Q: What does HSE06 on r2SCAN geometries give for a Ga atom (bonded to 4 O; 3.43 Å from the defect) at an O vacancy (charge 0; the missing O was bonded to 2 Ga and 2 Zn; nearest metals Ga at 1.6 Å, Ga at 1.8 Å, Zn at 2.5 Å, Zn at 2.6 Å and Zn at 2.8 Å) in amorphous Ga-Zn mixed oxide with a molar Ga-to-Zn ratio of 2:1 (remark: such values missed their lab check; a learned potential made the glass)?
A: The nuclear quadrupole coupling constant C_Q of ⁷¹Ga is 10.8 MHz.

Task: estimate the LAK on r2SCAN geometries result for a Ga atom (with a share of the trapped electrons; neighbours O at 1.90, 1.91, 1.94 and 2.24 Å; nearest metal Ga at 2.76 Å; 1.72 Å from the defect) at an O vacancy with one H 2.4 Å away (charge -1; as H on metal; the missing O was bonded to 3 Ga; the metals nearest to the vacant site are Ga at 1.5 Å, Ga at 1.7 Å, Ga at 2.1 Å, Ga at 3.1 Å and Zn at 3.4 Å) in amorphous Ga-Zn mixed oxide with a molar Ga-to-Zn ratio of 5:1 (remark: such values missed their lab check; a learned potential made the glass; metals trap two of the electrons; the sign means little, as η is near 1).
Answer: nuclear quadrupole coupling constant C_Q of ⁷¹Ga 18.4 MHz and quadrupolar asymmetry 0.93

Task: estimate the HSE06 on r2SCAN geometries result for a Ga atom (bonded to 5 O; 3.13 Å from the defect) at an O vacancy (charge +2; the missing O was bonded to 3 Ga; nearest metals Ga at 1.9 Å, Ga at 1.9 Å, Ga at 2.0 Å, Ga at 3.1 Å and Ga at 3.2 Å) in a-Ga2O3 (remark: such values missed their lab check; a learned potential made the glass; the sign means little, as η is near 1).
Answer: nuclear quadrupole coupling constant C_Q of ⁷¹Ga -8.4 MHz

Task: estimate the r2SCAN result for a Ga atom (bonded to 4 O; 4.00 Å from the defect) at an O vacancy with one H 3.9 Å away (charge -1; as H on metal; the missing O was bonded to 3 Ga; the metals nearest to the vacant site are Ga at 1.3 Å, Ga at 1.5 Å, Zn at 1.8 Å, Zn at 3.2 Å and Zn at 3.3 Å) in amorphous Ga-Zn mixed oxide with a molar Ga-to-Zn ratio of 1:1 (remark: such values missed their lab check; a learned potential made the glass; metals trap two of the electrons).
Answer: nuclear quadrupole coupling constant C_Q of ⁷¹Ga 18.6 MHz and quadrupolar asymmetry 0.74

Q: What does LAK on r2SCAN geometries give for a Ga atom (bonded to 4 O; 2.52 Å from the defect) at interstitial H (charge -1; as a hydroxyl; nearest metals Ga at 2.4 Å, Ga at 2.5 Å, Zn at 2.5 Å, In at 2.7 Å and In at 2.7 Å) in amorphous phase of In-Ga-Zn-O with 3:2:1 cation stoichiometry (remark: such values missed their lab check; a learned potential made the glass; it may ionize in a larger cell; metals trap two of the electrons, and in HSE06 such forms are almost never as stable as charge +1)?
A: The nuclear quadrupole coupling constant C_Q of ⁷¹Ga is 18.6 MHz.

Q: What does r2SCAN with semicore states give for a Ga atom (bonded to 5 O at 1.87 to 2.13 Å) in amorphous In-Ga mixed oxide with a molar In-to-Ga ratio of 1:5 (melt-quench model no. 3, without defects) (remark: such values missed their lab check; a learned potential made the glass)?
A: The nuclear quadrupole coupling constant C_Q of ⁷¹Ga is -19.0 MHz.

Task: estimate the r2SCAN result for a Ga atom (bonded to 5 O; 3.48 Å from the defect) at an O vacancy holding one H (charge +1; as H on metal; the missing O was bonded to 3 Ga and 1 Zn; nearest metals Ga at 1.8 Å, Ga at 2.0 Å, Ga at 2.4 Å, Zn at 2.6 Å and Ga at 3.6 Å) in amorphous In-Ga-Zn oxide (In:Ga:Zn = 1:4:1) (remark: such values missed their lab check; a learned potential made the glass).
Answer: nuclear quadrupole coupling constant C_Q of ⁷¹Ga 15.3 MHz and quadrupolar asymmetry 0.87

Task: estimate the LAK on r2SCAN geometries result for a Ga atom (with a share of the trapped electrons; neighbours O at 1.82, 1.99, 2.01 and 2.09 Å; nearest metal Ga at 2.40 Å; 2.59 Å from the defect) at interstitial H (charge -1; as a hydroxyl; nearest metals Ga at 2.6 Å, In at 2.6 Å, In at 2.6 Å, Ga at 3.1 Å and In at 3.2 Å) in amorphous In-Ga mixed oxide with a molar In-to-Ga ratio of 1:1 (remark: such values missed their lab check; a learned potential made the glass; it may ionize in a larger cell; metals trap two of the electrons, and in HSE06 such forms are almost never as stable as charge +1; includes a lasting rearrangement of the glass).
Answer: nuclear quadrupole coupling constant C_Q of ⁷¹Ga -24.5 MHz and quadrupolar asymmetry 0.32

Task: estimate the LAK on r2SCAN geometries result for a Ga atom (neighbours O at 1.90, 1.91, 1.97 and 2.02 Å; H at 1.72 Å; nearest metal Ga at 3.11 Å; 1.72 Å from the defect) at an O vacancy with one H 4.4 Å away (charge +1; as H on metal; the missing O was bonded to 1 In and 2 Ga; the metals nearest to the vacant site are Ga at 2.1 Å, Ga at 2.5 Å, In at 2.7 Å, In at 3.1 Å and Ga at 3.2 Å) in amorphous In-Ga mixed oxide with a molar In-to-Ga ratio of 2:1 (remark: such values missed their lab check; a learned potential made the glass).
Answer: nuclear quadrupole coupling constant C_Q of ⁷¹Ga 13.7 MHz and quadrupolar asymmetry 0.13

Task: estimate the HSE06 on r2SCAN geometries result for a Ga atom (bonded to 4 O; 3.42 Å from the defect) at an O vacancy holding two H (charge 0; as two H on metals; the missing O was bonded to 2 In and 1 Ga; nearest metals Ga at 1.9 Å, Ga at 2.7 Å, In at 2.9 Å, Ga at 3.2 Å and In at 3.3 Å) in amorphous In-Ga mixed oxide with a molar In-to-Ga ratio of 1:2 (remark: such values missed their lab check; a learned potential made the glass).
Answer: nuclear quadrupole coupling constant C_Q of ⁷¹Ga -13.1 MHz

Q: What does LAK on r2SCAN geometries give for a Ga atom (bonded to 4 O; 3.80 Å from the defect) at an O vacancy (charge +2; the missing O was bonded to 4 In; nearest metals In at 2.0 Å, In at 2.3 Å, In at 2.3 Å, In at 2.4 Å and Ga at 3.8 Å) in amorphous phase of In-Ga-Zn-O with 2:3:1 cation stoichiometry (remark: such values missed their lab check; a learned potential made the glass; includes a lasting rearrangement of the glass)?
A: The nuclear quadrupole coupling constant C_Q of ⁷¹Ga is -10.5 MHz.

Q: What does HSE06 on r2SCAN geometries give for a Ga atom (bonded to 4 O; 3.59 Å from the defect) at an O vacancy with one H 2.6 Å away (charge -1; as H on metal; the missing O was bonded to 4 Zn; the metals nearest to the vacant site are Zn at 1.5 Å, Zn at 1.6 Å, Zn at 1.8 Å, Zn at 2.1 Å and Zn at 3.5 Å) in amorphous Ga-Zn mixed oxide with a molar Ga-to-Zn ratio of 1:2 (remark: such values missed their lab check; a learned potential made the glass; metals trap two of the electrons, and in HSE06 such forms are almost never as stable as charge +1)?
A: The nuclear quadrupole coupling constant C_Q of ⁷¹Ga is 10.9 MHz.